{"compound": "Co3 Ni2 Y1(11-21) surface", "space_group": "P6/mmm, no. 191", "method": "r²SCAN", "work function [eV]": 4.0}
{"compound": "N1 Sc3 Si1(0 1 1) surface", "space_group": "Cmcm, no. 63", "method": "r²SCAN", "work function [eV]": 3.2}
{"compound": "Cu4 Si2 Y1(1 5 0) surface", "space_group": "Cmmm, no. 65", "method": "r²SCAN", "work function [eV]": 4.2}
{"compound": "Co1 Zr2(3 3 2) surface", "space_group": "I4/mcm, no. 140", "method": "r²SCAN", "work function [eV]": 3.8}